Computed values

Calculations on an Y_Sc center in ScRh₃B₄ (#176) (sublattice concentration 1/4) with vdW-DF2 (remark: doubtful: it includes the strain energy of another functional's geometry) yield a substitutional energy of 0.52 eV. With LDA, we obtain for an Al_B center in SrB₂F₈ (#12) (sublattice concentration 1/8) (remark: doubtful: it includes the strain energy of another functional's geometry) a substitutional energy of -1.44 eV. With PET-OMat-S (machine-learned potential), we obtain for Hf substituting for Nb (14-fold site) in Nb4W2Mo3 (P-3m1) (1 in 16) a substitutional energy of 0.23 eV. With MACE-MPA-0 (machine-learned potential), we obtain for a Si_Ga center in Y₂Cu₄GaAl₃ (#115) (sublattice concentration 1/4) a substitutional energy of -0.11 eV.